Formula  System  Method  Theoretical E_gap (thin slab, incl. surface states, before reaction) [eV]  Vacuum-aligned HOMO level of the starting slab [eV]  Energy of the lowest unoccupied state of the initial slab, referenced to vacuum [eV]  Theoretical E_LUMO − E_HOMO of the reacted thin slab (surface states counted, any gas product removed) [eV]  E_HOMO − E_vac of the slab (after the step, any gaseous product desorbed) [eV]  Lowest unoccupied orbital energy ε_LUMO of the slab relative to E_vac (post-step, any volatile product removed) [eV]
β-phase Si3N4 (0001) surface functionalized with NH2 at 6.0 groups/nm² and NH at 6.0 groups/nm²  etch step (*N)SiF3 + HCl(g) + NH3(g) → *NH + NH3(g) + SiClF3(g) (HCl breaking the last Si-N back bond, with NH3 as the proton's relay; once the site has reacted with 2 HF), 1.50 nm² cell  HSE06-D3(BJ)//r²SCAN+rVV10  4.48  -5.32  -0.84  4.16  -4.89  -0.73